Simulation summary

## TaTi2Ni6Al3 (Immm)
DFT (r2SCAN) results
avg. distance from Ta to its 8 NNs: 2.550 Å

## orthorhombic ordered W0.75Mo1.25Ta (No. 44)
DFT (r2SCAN) results
avg. distance from Ta to its 8 NNs: 2.774 Å